Simulation summary

We ran optB88-vdW//rev-vdW-DF2 on the Langmuir–Hinshelwood step cyclo[C(CH)CHCHCHCH](a) + O(a) → cyclo[C(C)CHCHCHCH](a) + OH(a) over Rh(111) (remark: the same calculation in rev-vdW-DF2 missed its lab check) and found that its activation barrier from the separately adsorbed reactants is 1.42 eV.